cubic Ag in Fm-3m, No. 225; PET-OMAD-S (machine-learned potential); GH: 40.62 GPa; Hill Young's modulus EH: 108.8 GPa; elastic stiffness c11: 148.2 GPa; elastic stiffness c12: 94.58 GPa; elastic stiffness c44: 53.70 GPa; polycrystalline Poisson's ratio ν (Hill average): 0.339; vs measured: shear modulus = 29 GPa (polycrystal, cast block, average over directions, torsion), Young's modulus = 83 GPa (bulk reference value), C11 = 120 GPa (fcc, single crystal, 298 K), C12 = 93.7 GPa (single crystal, 300 K, adiabatic), C44 = 46.1 GPa (A1, single crystal, 298 K, adiabatic), Poisson's ratio = 0.37 (fcc, annealed)
TaNb3C2N2 in Pmm2, +0.5% biaxial strain in the (001) plane; r²SCAN; V/N: 11.3 A^3/atom
SiBr4 in P21/c; PBEsol+D3(BJ); average electron effective mass: 1.39 m_0
periclase (MgO), -2.4% strain along the [111] axis, no transverse cell relaxation; PBE0@PBE; calculated min. direct gap: 7.720 eV; vs measured: unstrained MgO (Fm-3m): band gap = 7.83 eV
Sr2TiTaO6 in P4/mmm; SevenNet-0 (machine-learned potential); formation energy per atom: -3.08 eV/atom
tetragonal ordered GaP0.6As0.4 in I-4m2, No. 119; PBE+D3 (remark: doubtful: it includes the strain energy of another functional's geometry); formation energy per atom: -0.39 eV/atom
tetragonal PtW in P4/mmm, No. 123; GGA-PBE; DOS within ~0.2 eV of EF: 0.731 states/eV per atom; mean carrier speed at the Fermi energy: 4.575 10⁵ m/s
rhombohedral NaO2V in R-3m, No. 166, +1.5% (001) biaxial strain; SevenNet-l3i5+D3(BJ) (machine-learned potential) (remark: not the ground state); V/N: 10.9 A^3/atom
orthorhombic O9Pb3Sn2Zr in Pmm2, No. 25; SevenNet-l3i5 (machine-learned potential); V/N: 14.6 A^3/atom
NiAs-type STi, uniaxial strain ∥ [11-20]: -1.5%; GGA-PBE; DOS within ~0.2 eV of EF: 0.560 states/eV per atom; strain energy per atom: 1.651 meV atom⁻¹; σ (uniaxial, tension positive): -2.471 GPa
orthorhombic MoN4Ti3 in Cmmm, No. 65; GGA-PBEsol; formation energy per atom: -1.54 eV/atom
GeSi3 in R3m, +1.5% biaxial strain in the (0001) plane, other dimensions held; SevenNet-l3i5 (machine-learned potential); strain energy per atom: 5.910 meV atom⁻¹; avg. in-plane stress (+ = tension): 2.876 GPa
WS3 in P6/mmm; GGA-PBE; V/N: 27.9 A^3/atom
orthorhombic Fe4O12STe in Cmmm, No. 65; PET-OMat-S (machine-learned potential) (remark: without LO-TO splitting); highest optical phonon frequency at Γ: 752 cm-1
rhombohedral ordered Al1.5Ga0.5O3 in R3, No. 146; GGA-PBEsol; formation energy per atom: -2.85 eV/atom
AsI3, 2D slab; GGA-PBEsol; average electron effective mass: 0.45 m_0